DFT results

monoclinic YZr2Pt2AuSb4 [Cc, no. 9]
functional: DFT-HSE06
theoretical smallest valence-to-conduction band separation at the same k-point: 1.03 eV
theoretical Eg (with SOC): 0.78 eV